Simulation summary

| Compound | Space group | Theory | Result |
|---|---|---|---|
| Mn2Ce2RaO7 | I4/mmm, tetragonal | r²SCAN+U | interband ε2 (3 eV) 0.95; interband ε2 (5 eV) 3.0 |
| PtNi4La | Cmmm, orthorhombic | r2SCAN meta-GGA | electrons per atom (filled shells, La 5d) 2.4; band centre from the Fermi level (filled shells, La 5d) -3.11 eV; electrons per atom (filled shells, La 4f) 0.3; band centre from the Fermi level (filled shells, La 4f) -2.02 eV; electrons per atom (filled shells, Ni 3d) 8.8; band centre from the Fermi level (filled shells, Ni 3d) -1.86 eV |
| Li2KAs | Pmmn, orthorhombic | r2SCAN meta-GGA | hole mass (along a) 0.24 m_e; hole mass (along b) 0.97 m_e; hole mass (along c) 22 m_e |
| ordered W0.25Mo0.75B | Imm2, orthorhombic | r2SCAN meta-GGA | nearest neighbours (B–B) 1.87 Å; nearest neighbours (Mo–B) 2.31 Å; nearest neighbours (W–B) 2.31 Å |